{"compound": "Al_In-H complex near the a-HfO2/a-In2O3 interface", "system": "distance from interface 1 into the amorphous In2O3: 0.3 Å", "method": "HISS", "remark": "one site in one model; shallow levels aren't counted", "stable charge across the gap of amorphous In2O3 [e]": 1}